| Formula | System | Theory | Remark | Result |
|---|---|---|---|---|
| bare β-Si3N4 (0001) surface | C atom (in C2H5; bonded to 2 H and C, and to Si of the surface; one of 3 alike) of reacted AlEt3 (split into Al (on N) and 3 × C2H5 (on Si)), surface coverage 0.67 nm⁻² | r²SCAN ΔSCF on r²SCAN+rVV10 geometries | not checked against measurements; the surface is metastable, as it has a lower form; other products may be lower | C 1s CLS (ref. C bonded to 2 H, C and Al in AlEt3 gas) 0.32 eV; initial-state contribution to the C 1s core-level shift relative to C bonded to 2 H, C and Al in gaseous AlEt3 1.53 eV; ΔEFS, final-state C 1s shift relative to C with 2 H, C and Al neighbours in free triethylaluminium -1.21 eV |
| dried amorphous SiO2, with strained, exposed Si and 1.4 free OH per nm² | C atom (bonded to 3 H and Si; C-Si 1.85 Å) of intact adsorbed SiMe3(NHSiMe3), coverage 0.69 per nm² | PBEsol ΔSCF on r²SCAN+rVV10 geometries | not checked against measurements; one small patch, and a learned potential made the glass; the surface is metastable, as it has a lower form | core-level C 1s binding-energy shift (relative to C bonded to 3 H and Si in gaseous SiMe3(NHSiMe3)) 0.24 eV |
| hydroxylated m-HfO2(-111) with 2.3 terminal OH, 2.3 bridging OH and 2.3 H2O per nm² | C atom (bonded to H and 2 O) of intact adsorbed HCOOH, surface coverage 0.76 nm⁻² | HSE06 ΔSCF on r²SCAN+rVV10 geometries | not checked against measurements; at best metastable, as a reacted form is lower; less sure, as electrons probably drifted into a level that the hole pulls down | C 1s binding energy shift vs. gaseous HCOOH (reference C bonded to H and 2 O) -1.51 eV |
| clean Co(0001) | C atom (in CH2O; bonded to 2 H and O, and to Co of the surface) of the adsorbed product of the step OMe* → H2C=O* + H* (earlier: OMe is adsorbed alone), surface coverage 1.19 nm⁻² | r²SCAN ΔSCF on r²SCAN+rVV10 geometries | not checked against measurements; the product may have lower forms | core-level C 1s binding-energy shift (relative to C bonded to 3 H and O in gaseous MeOH, after adding the adsorbate-free surface's work function) -3.04 eV; initial-state part of the C 1s shift (relative to C bonded to 3 H and O in gaseous MeOH, after adding the adsorbate-free surface's work function) 1.64 eV; final-state (screening) part of the C 1s shift (relative to C bonded to 3 H and O in gaseous MeOH, after adding the adsorbate-free surface's work function) -4.68 eV |
| bare, unpassivated (-111) surface of the monoclinic polymorph of ZrO2 | C atom (bonded to O, and to Zr of the surface) of intact adsorbed CO, surface coverage 0.75 nm⁻² | HSE06 ΔSCF on r²SCAN+rVV10 geometries | not checked against measurements; less sure, as electrons probably drifted into a level that the hole pulls down | C 1s core-level shift (CLS) from the line of C bound to O in gas-phase CO -2.00 eV |
| H-covered Si(100)-p(2×1) with all dimers doubly occupied (one H per dimer Si) | C atom (in C8H18N2Ni; bonded to 3 H and C; C-C 1.52 Å; one of 4 alike) of the adsorbed product of the step Si-H* + Ni(iPr-amd)2 → Si-Ni(iPr-amd)* + HiPr-amd (iPr-amd = N,N'-diisopropylacetamidinato), surface coverage 0.85 nm⁻² | PBEsol ΔSCF on r²SCAN+rVV10 geometries | not checked against measurements; the product may have lower forms | C 1s CLS relative to C coordinated to 4 H in an isolated CH4 molecule -1.31 eV |
| SiO2 on the {0001} faces of 4H-SiC (structural model 4) | C atom (bonded to 3 Si at 1.88 to 1.91 Å and 1 P at 1.89 Å; bonded to the added P; 1.3 Å into the 4H-SiC from the interface at the Si face (0001) of 4H-SiC) at a C dangling bond (backed by three C, a C on a Si site of the top layer) with P in place of the C (charge 0; 0.6 Å into the 4H-SiC from the interface at the Si face (0001) of 4H-SiC) in a stack | HSE06 ΔSCF | atoms' shifts narrowly missed their lab check; one small model of the interface | ΔEB(C 1s) relative to the same atom in the defect-free system -0.32 eV |
| hydroxylated wz-ZnO(0001) (5.6 μ-OH nm⁻²) | C atom (in C2H5O; bonded to 2 H, O and C) of the adsorbed product of the step OH* + EtOH → OEt* + H2O, surface coverage 0.92 nm⁻² | r²SCAN ΔSCF on r²SCAN+rVV10 geometries | not checked against measurements; the slab has an unscreened polarization field; the product may have lower forms | C 1s binding energy shift relative to gas-phase C2H5OH (C bonded to 2 H, O and C) -2.44 eV; initial-state part of the C 1s shift (relative to C bonded to 2 H, O and C in gaseous EtOH) -0.80 eV; final-state (screening) part of the C 1s shift (relative to C bonded to 2 H, O and C in gaseous EtOH) -1.64 eV |
| TiN(100) (clean surface) | C atom (bonded to H and C, and to Ti of the surface; one of 2 alike) of intact adsorbed C2H2, surface coverage 0.86 nm⁻² | PBEsol ΔSCF on r²SCAN+rVV10 geometries | not checked against measurements | C 1s core-level shift relative to C bonded to H and C in gas-phase C2H2 (adsorbate-free surface's work function added) -6.08 eV |
| (110) surface of tungsten with a 2×1 superstructure of oxygen in threefold hollows at half-monolayer coverage | C atom (in C2H5Zn; bonded to 2 H, C and Zn) of the adsorbed product of the step ZnEt2 → ZnEt* + Et*, surface coverage 0.88 nm⁻² | PBEsol ΔSCF on r²SCAN+rVV10 geometries | not checked against measurements; the product may have lower forms | core-level C 1s binding-energy shift (relative to C bonded to 2 H, C and Zn in gaseous ZnEt2, after adding the adsorbate-free surface's work function) -1.14 eV |
| clean Ir(111) | C atom (bonded to 3 H and C; one of 3 alike) of intact adsorbed tBuNH2, surface coverage 0.98 nm⁻² | RPBE ΔSCF on r²SCAN+rVV10 geometries | not checked against measurements | core-level C 1s binding-energy shift (relative to C bonded to 3 H and C in gaseous tBuNH2, after adding the adsorbate-free surface's work function) -0.57 eV |
| (0001)-oriented α-Al2O3 with its surface hydroxylated to 15.3 bridging OH per nm² | C atom (in a molecule with no bond to the surface; bonded to 3 C and Pt) of intact adsorbed Pt(MeCp)Me3, surface coverage 0.73 nm⁻² | HSE06 ΔSCF on r²SCAN+rVV10 geometries | not checked against measurements | core-level C 1s binding-energy shift (relative to C bonded to 3 C and Pt in gaseous Pt(MeCp)Me3) -0.83 eV |